| Crystal | Space group | Case | Theory | H⁺ interstitial formation energy at the valence band edge with respect to gas-phase H$_2$ (HSE06 hybrid functional) [eV] |
|---|---|---|---|---|
| Ba$_6$Ge$_2$O | P2$_1$/c | hydrogen interstitial defect | the study of a defect in HSE06 (with r2SCAN's lattice and size correction) | -0.42 |
| ordered Mg$_{0.25}$Hg$_{0.75}$Se | P$\bar{4}$3m | hydrogen interstitial defect | the study of a defect in HSE06 (with r2SCAN+rVV10's lattice and size correction) | 0.35 |